First-principles data

CaCu5-type Ni5La [P6/mmm], Zn-for-Ni substitution (6-fold site), 6.67% Zn | PBEsol (remark: doubtful: the average over energy may be far from the value at the Fermi level itself, and can even change the other way) | density of states within about 0.4 eV of the Fermi level: 1.065 states/eV per atom
In6IrSr [Pmma], neutral Sr antisite on the In site (site 1 of 5), 32-atom cell | r²SCAN | largest shift of a host atom: 0.250 Å
L12 TaCo3 [Pm-3m], Mo substituting for Ta, 1 in 8 | LDA | density of states within about 0.4 eV of the Fermi level: 1.087 states/eV per atom
Bi2ZnSr6 [P-62m], (10-10) slab, 15.3 Å film | HSE06 | density of states within about 0.2 eV of the Fermi level: 0.448 states/eV per atom
SnHfS2Te2 [P3m1], neutral Te antisite on the Sn site (next to 6 Te), 36-atom cell | rVV10 | mean outward shift of the defect site's first shell of neighbours: 0.099 Å | largest shift of a host atom: 0.340 Å
PtCaH4, slab cut parallel to the (001) plane, about 10 Å thick (on the ordered crystal's own axes), with Cl for the outermost H | HSE06 (remark: doubtful: this k-mesh is coarse for a metal) | work function: 4.41 eV
CrAl5 [C2/c], Pb substituting for Al (next to 9 Al and 3 Cr), 1 in 30 | HSE06 (remark: doubtful: it includes the strain energy of another functional's geometry) | substitution energy: -0.21 eV
Y3C [R-3m], (11-20) surface, 8.9 Å film | PBEsol | work function: 2.97 eV
ZnTi3O [Cmcm], neutral vacancy on the O sublattice, 30-atom cell, from the pure elements | r²SCAN | defect formation energy: 6.31 eV
WNbTaSi6 [Fmm2], (010) slab, 8.0 Å film | r2SCAN+D3(BJ)-ATM | surface energy: 2.41 J/m2
LaAg2Al2 [P4/nmm] | PBEsol | elastic constant C33: 106.7 GPa | elastic constant C44: 43.79 GPa | Poisson's ratio (Hill average): 0.336 | longitudinal speed of sound in a polycrystal: 4.433 km/s | transverse speed of sound in a polycrystal: 2.203 km/s | elastic Debye temperature: 267.9 K
YTaO4 [Pmn21] | MACE-MPA-0 (machine-learned potential) | lowest optical phonon at the zone centre (negative if imaginary): 46.02 cm⁻¹